compound; symmetry; system; method; remark; defect formation enthalpy ΔHf [eV]
ZnCd2SSe2; Cm; neutral S interstitial, 30-atom cell, from the pure elements; PBEsol+D3(BJ); doubtful: it includes the strain energy of another functional's geometry; 0.20
MoNbS4; P-6m2; neutral Nb-on-Mo antisite, under -1.2% of biaxial strain in the (0001) plane, 24-atom cell, from the pure elements; PET-MAD-S 1.6 (machine-learned potential); doubtful: it includes the strain energy of another functional's geometry; -0.64
CNNb₂; Pmm2, #25; neutral vacant nitrogen site, supercell size: 32 atoms, reference: pure elements; PBEsol; -; 3.55
palladium silicide (Pd₂Si); Pnma, #62; neutral vacant palladium site (4-fold site), 24-atom host supercell, Pd-rich regime; PBE; doubtful: it includes the strain energy of another functional's geometry; 1.43